Calculated properties

According to HSE06, orthorhombic Bi$_{2}$Pd$_{5}$Sr(001) surface (Immm) (5.7 Å slab) has a calculated band-gap energy of 0.00 eV.

According to PBEsol, orthorhombic PtCo$_{2}$Hf$_{3}$Ge$_{3}$ (Amm2) has an average volume per atom of 15.3 Å³/atom.

At the PBEsol level, tetragonal Al$_{4}$NiCu$_{3}$ (P4/mmm) shows a density of states N(E) averaged over approximately E$_{F}$ ± 0.4 eV of 0.239 states/eV per atom and a Γ-point frequency of the computational cell's topmost phonon branch of 352.7 1/cm.

According to r2SCAN, the (100) surface of GdScGe (I4/mmm) (8.4 Å film) (remark: doubtful: it includes the strain energy of another functional's geometry) has a γ$_{surf}$ of 1.29 J m-2.